First-principles data

With GGA-PBEsol, we obtain for a (100)-oriented surface of molybdenum diarsenide (MoAs2) (space group Cmc21) (film 9.7 angstroms in thickness) a density of states within about 0.2 eV of the Fermi level of 0.695 states/eV per atom. Calculations on the Mg2LaZn2 (100) surface (space group I4/mmm) (film 8.6 angstroms in thickness) with r²SCAN+SOC yield a density of states within about 0.2 eV of the Fermi level of 0.746 states/eV per atom.